First-principles data

Within DFT-r2SCAN, the Hf–vacancy pair moving on the Al sublattice in zinc-blende AlAs [F$\bar{4}$3m] (path: the lowest for long-range travel, charge -2) (remark: not checked against measurements) is found to have a migration barrier at a hydrostatic volumetric strain of -1.5% of 1.866 eV, a migration barrier at a hydrostatic volumetric strain of +1.5% of 1.801 eV, a migration energy at -2% biaxial strain in the (001) plane for the most favorable orientation of 1.841 eV, an activation energy for migration in the most favorable orientation, uniaxially stressed along [110] to -1% strain of 1.830 eV and an activation energy for migration in the most favorable orientation, uniaxially stressed along [110] to +1% strain of 1.807 eV.
Within DFT-r2SCAN, a N–N defect pair (NO–NO) in zircon-type O$_{4}$SiZr (charge 0) is found to have a Zr Bader charge (one atom, 2.0 Å from the defect center) of 2.61 e, a Si Bader charge (one atom, 2.1 Å from the defect center) of 3.15 e, a Si Bader charge (one atom, 2.2 Å from the defect center) of 3.15 e, an O Bader charge (one atom, 2.5 Å from the defect center) of -1.49 e, an O Bader charge (one atom, 2.6 Å from the defect center) of -1.49 e and a Zr Bader charge (one atom, 2.7 Å from the defect center) of 2.71 e.
The ligand transfer F* + Sn(CH3)4 → CH3* + SnF(CH3)3, which hands CH3 to a top Zn atom (originally bonded to 4 F and 1 O) on fluorinated (10$\bar{1}$0) facet of wurtzite-phase ZnO carrying 11.9 F per square nanometre (1.34 nm² cell) was studied in rev-vdW-DF2//r²SCAN+rVV10 (remark: r2SCAN+rVV10 missed its lab check on barriers; a more strongly bound state lies off this path; the surface is metastable, as it has a lower form), where its effective barrier including desorption, defined as the largest rise from any state to a later state equals 0.79 eV.
The etch step (*O)3SiF + HF(g) + NH3(g) → (*O)2SiF2 + *OH + NH3(g) (HF breaking the Si-O back bond, with NH3 as the proton's relay) on amorphous SiO$_{2}$ with an OH coverage of 4.1 nm⁻² (at a site where one Si atom starts bonded to F at 1.59, O at 1.60, O at 1.63, O at 1.63 Å, 1.45 nm² cell) was studied in HSE06-D3(BJ)//r²SCAN+rVV10 (remark: not checked against measurements; one patch of a glass that a learned potential made; one site of one small amorphous model; the reference surface relaxed to a lower form; the surface is metastable, as it has a lower form), where its reaction energy at infinite separation of both reactants and products equals -0.92 eV, its best-site net reaction energy including product desorption, relative to the separated reactants equals -1.54 eV and its reaction energy to the adsorbed products, referenced to the separated reactants, excluding desorption equals -1.68 eV.